First-principles data

[DFT (PBEsol)] IrAuSn4, (101)-cut slab, thickness ≈ 11 Å, indexed as {111} in the underlying cubic cell, In substituted for the outermost Sn: mean density of states in a window of roughly ±0.2 eV centred on E_F = 0.509 states/eV per atom
[r2SCAN meta-GGA] Nb2PdAl3(10-10) slab [P63/mmc], film 9.0 angstroms in thickness: mean density of states in a window of roughly ±0.2 eV centred on E_F = 0.645 states/eV per atom
[r2SCAN meta-GGA] TiNiSi-type YPdAl(001) slab, film 11.5 angstroms in thickness: mean density of states in a window of roughly ±0.2 eV centred on E_F = 0.651 states/eV per atom
[r2SCAN meta-GGA] TiFePt2(100) slab [I4/mmm], film 3.8 angstroms in thickness (remark: doubtful): mean density of states in a window of roughly ±0.2 eV centred on E_F = 0.871 states/eV per atom, spin polarisation of the electronic states near the Fermi level = -43.13 %, largest atomic spin magnetic moment = 3.317 μ_B
[HSE06 hybrid DFT] Ti3GaN [P4/mbm]: mean density of states in a window of roughly ±0.2 eV centred on E_F = 0.505 states/eV per atom
[DFT (PBEsol)] ZrRhAs(010) slab [Pnma], film 3.9 angstroms in thickness: mean density of states in a window of roughly ±0.2 eV centred on E_F = 0.799 states/eV per atom
[HSE06 hybrid DFT] CaPd2Au4 [I4/mmm]: mean density of states in a window of roughly ±0.2 eV centred on E_F = 0.256 states/eV per atom
[DFT (PBEsol)] Ta2RuN3 [P-62m], (10-10) surface, 8.9 Å film: mean density of states in a window of roughly ±0.2 eV centred on E_F = 0.649 states/eV per atom
[HISS] Ag4Cu, (001) film, about 11 Å thick ({103} on the underlying tetragonal axes), with Pd for the outermost Ag: mean density of states in a window of roughly ±0.2 eV centred on E_F = 0.189 states/eV per atom
[r²SCAN+rVV10] Sc2Ni2Si [Immm], (100) surface, 3.9 Å film: mean density of states in a window of roughly ±0.2 eV centred on E_F = 0.854 states/eV per atom
[DFT (PBEsol)] Co4AgAl5 [P4/mmm]: mean density of states in a window of roughly ±0.2 eV centred on E_F = 0.494 states/eV per atom, shear modulus (VRH average) = 83.47 GPa, Young's modulus E in the Hill approximation = 214.2 GPa, elastic modulus C11 = 283.9 GPa, elastic modulus C12 = 99.26 GPa, elastic modulus C13 = 134.9 GPa
[r²SCAN+SOC] La3Pd2CuAl3(10-10) slab [P-62m], film 12.5 angstroms in thickness: mean density of states in a window of roughly ±0.2 eV centred on E_F = 0.650 states/eV per atom